Simulation summary

Task: estimate the GGA-PBEsol result for orthorhombic Ir2AgRh3Ni2Al8 [Amm2, orthorhombic].
Answer: formation energy -0.79 eV/atom

Task: estimate the GGA-PBEsol result for orthorhombic SrPbSi [Pnma, orthorhombic].
Answer: density of states within about 0.4 eV of the Fermi level 0.537 states/eV per atom